First-principles data

| Formula | Space group | System | Functional | Remark | Result |
|---|---|---|---|---|---|
| an extra Ru atom in amorphous LaAlO3 | - | charge +3, Fermi level at mid-gap, mean over cells' lowest sites | HSE06 on r²SCAN geometries | not checked against measurements; a learned potential made the glass | solution energy (against a free Ru atom) -2.78 eV |
| gas-phase dissociation InCl2(NMe2) → InCl2 + NMe2 | - | - | PBE0-D3(BJ)//ωB97X-D3(BJ) | not checked against measurements | bond dissociation energy at 0 K 2.20 eV |
| GaP | F-43m | antiphase boundary on (110), after sliding sideways from the ideal structure, with 10×10²⁰ free electrons per cm³ | r2SCAN | not checked against measurements | fault energy 546 mJ/m² |
| 5-layer stack of WS2 in AbA BcB CbC BcB AbA stacking | - | stacking written from the bottom layer up, anion sites capitalized | HSE06 on r²SCAN+rVV10 geometries | not checked against measurements | mean electrostatic potential at layer 2's atoms minus layer 1's (from the bottom) -42.1 mV; mean electrostatic potential at layer 3's atoms minus layer 2's (from the bottom) -0.4 mV; mean electrostatic potential at layer 4's atoms minus layer 3's (from the bottom) 0.4 mV; mean electrostatic potential at layer 5's atoms minus layer 4's (from the bottom) 42.2 mV |
| junction in which an hcp ruthenium (0001) film of 4 atomic planes joins two bcc molybdenum (110) surfaces | - | bottom layer first, near-coincidence cell with 14, 15 and 14 surface unit cells, strain no more than 1.8%, twist angles between neighbouring crystals' close-packed directions θ1 = 11°, θ2 = 11° | r2SCAN | this method missed its lab check; an idealized interface | work of adhesion (between the Ru and the upper Mo) 4.96 J/m² |
| gas-phase dissociative electron attachment e⁻ + C5F12 → n-C4F9⁻ + CF3 | - | parent molecule: perfluoropentane | PBE0-D3(BJ)//ωB97X-D3(BJ) | not checked against measurements | thermochemical threshold energy at 0 K 1.75 eV |
| Y–Ti co-doped polar o-phase ZrO2 (Pca2_1) with Y on 12.5% and Ti on 6.25% of cation sites, compensated by vacancies on 3.12% of O sites | - | stress-free, one Zr26Y4Ti2O62 SQS, monodomain, 1 = long axis, 3 = polarization direction with fluorite as the nonpolar reference | PBEsol | not checked against measurements; the polar phase is strongly distorted | elastic constant C44 66 GPa; elastic constant C55 60 GPa; elastic constant C66 79 GPa |
| Mo3Si | Pm-3n | Cu on Mo's site | RPBE | not checked against measurements | formation energy relative to that of Cu's most stable site (extreme Mo-rich limit, where a native defect costs no energy) 2.63 eV; formation energy relative to that of Cu's most stable site (extreme Si-rich limit, where a native defect costs no energy) 0.00 eV; formation energy relative to that of Cu's most stable site (chemical potentials midway between their two extremes) 0.89 eV |
| amorphous Ga-Zn oxide (Ga:Zn = 1:2) | - | Zn atom (bonded to 4 O; 3.85 Å from the defect) at interstitial H (charge -1; as a hydroxyl; nearest metals Zn at 2.4 Å, Ga at 2.4 Å, Zn at 2.4 Å, Zn at 2.7 Å and Zn at 2.7 Å) | r2SCAN | not checked against measurements; a learned potential made the glass; metals trap two of the electrons, and in HSE06 such forms are almost never as stable as charge +1; without the cell's charged background, about 0.2 eV higher per unit of positive charge; with the core hole its sign may differ | initial-state Zn 1s binding-energy shift (relative to its element's mean in the defect-free film) 0.00 eV; initial-state Zn 1s binding-energy shift (relative to the same atom without the defect) -0.14 eV |
| Al atom adsorbed on the mixed Al–Zr termination of CrB-type ZrAl(001) | - | ideal bulk termination | PBEsol | not checked against measurements; uses lower magnetic states in which it wasn't relaxed; this ideal face wouldn't be stable in equilibrium | effective formation energy (against the bulk, stoichiometric crystal at 300 °C) -0.19 eV |
| elementary step Al(N(CH3)2)2* + ScBr3* → Al(N(CH3)2)2Br* + ScBr2* on Al3Sc(111) with mixed Al/Sc termination | - | - | r²SCAN+rVV10//rev-vdW-DF2 | the same calculation in rev-vdW-DF2 missed its lab check; the top lies below the separated reactants or products | activation barrier from the separately adsorbed reactants 0.45 eV |
| reaction ZrCl3(O2CH)(g) → ZrCl2(O2CH)(g) + Cl(g) | - | - | r²SCAN-D4//ωB97X-D3(BJ) | not checked against measurements | bond dissociation energy at 0 K 4.77 eV |
| Gd/Ge co-doped Hf0.5Zr0.5O2 (12.5/6.25 cat.%, antipolar o-phase, Pbca) with 3.12% of its O sites vacant for charge balance | - | stress-free, Hf13Zr13Gd4Ge2O62 SQS supercell, one configuration | HSE06 on r²SCAN+rVV10 geometries | not checked against measurements; 4f levels left out | highest filled level relative to the polar Pca21 phase's (aligned at the anions) -0.01 eV; lowest empty level relative to the polar Pca21 phase's (aligned at the anions) 0.02 eV |
| gas-phase reaction ZnI2 + H2O → ZnI(OH) + HI | - | - | transition-state theory on ωB97M(2)//ωB97M-V | not checked against measurements; the saddle lies below the separated products; the barrier from the reactants' complex may be much higher | log10 of the rate per molecule in s⁻¹ under 100 Pa of the co-reactant (200 °C) -6.0; log10 of the rate per molecule in s⁻¹ under 100 Pa of the co-reactant (300 °C) -4.2; log10 of the rate per molecule in s⁻¹ under 100 Pa of the co-reactant (400 °C) -2.9 |
| fragmentation of adsorbed CHNCH into HCN and CH adspecies on Si-terminated CoSi2(111) | - | - | r²SCAN+rVV10//rev-vdW-DF2 | the same calculation in rev-vdW-DF2 missed its lab check | activation barrier from the adsorbed reactant 1.06 eV |
| an isolated pair of neutral O and Ta atoms | - | lowest electronic state found, classical scattering by the repulsive part of the potential, by centre-of-mass energy | scalar-relativistic LDA | not checked against measurements | momentum-transfer cross section (at 100 eV) 2.66 Å²; momentum-transfer cross section (at 300 eV) 1.70 Å²; momentum-transfer cross section (at 1000 eV) 0.904 Å²; momentum-transfer cross section (at 3000 eV) 0.441 Å² |
| clean GaN(10-10) surface | - | etch step Cl2(g) → Cl (on 1 Ga and 1 N) + Cl (on 1 Ga) (Cl2 breaking its Cl-Cl bond), 0.99 nm^2 surface supercell | RPBE//r²SCAN+rVV10 | not checked against measurements | adsorption energy before reaction (negative if bound) -0.40 eV; reaction energy (from the separated reactants to the product) -1.48 eV |
| Si(OSiH3)2F-OSiH3 + NH4⁺/F⁻ (aqueous Si–O cleavage, SiO2 cluster model) | - | associative route in 1 M pre-associated etchant with 3 extra explicit solvent waters | ωB97M-V/SMD//B3LYP-D4 | this method missed its lab check | electronic energy of the reactant complex relative to the separated reactants -48.9 kJ/mol; electronic energy of the first transition state relative to the separated reactants (Si-F forms) -45.9 kJ/mol; electronic energy of the first intermediate relative to the separated reactants (adduct) -73.1 kJ/mol; electronic energy of the second transition state relative to the separated reactants (Si-O forms) -42.1 kJ/mol; electronic energy of the second intermediate relative to the separated reactants (adduct) -57.9 kJ/mol; electronic energy of the third transition state relative to the separated reactants (3 H transfers) -8.2 kJ/mol |
| RuAl | Pm-3m | step along [1-11] on the (110) surface, unreconstructed, one layer high, from the vicinal (5 4 -1) surface with terraces 10.9 Å wide | r²SCAN+rVV10 on rescaled PBEsol geometries | this method missed its lab check; run without spin, though a magnetic state lies lower | step formation energy per period 863 meV; step formation energy per length 167.2 meV/Å |
| gaseous TaOI2⁺ | - | singlet, cation of: diiodooxotantalum | ωB97X-D3(BJ) | - | zero-point energy 0.126 eV |
| a 6-atom Co cluster on graphene | - | unreacted with the surface | r²SCAN+rVV10 | this method missed its lab check | energy of the heaped or upright form less the flat-lying form -2.47 eV |
| Ru(0001) with one hcp-bound O atom per four top-layer Ru atoms (2×2 periodicity) | - | Cl atom (in Cl3Ti; bonded to Ti, and to Ru of the surface; one of 2 alike) of the adsorbed product of the step TiCl4 → TiCl3* + Cl*, 0.99 nm⁻² coverage | r²SCAN+rVV10 | the product may have lower forms | bond length Cl-Ti 2.48 Å; bond length Cl-Ru (to the surface) 2.43 Å; height above the adsorbate-free surface's top heavy atom 1.3 Å |
| gaseous TiOBr2 | - | name: dibromooxotitanium | ωB97M-V//ωB97X-D3(BJ) | not checked against measurements; unsure, as CCSD(T) disagrees | anion vertical detachment energy 3.09 eV |
| gas-phase DI process e⁻ + AsH(CF3) → 2e⁻ + AsH⁺ + CF3 | - | - | ωB97M-V//ωB97X-D3(BJ) | not checked against measurements | thermochemical threshold energy at 0 K 12.01 eV |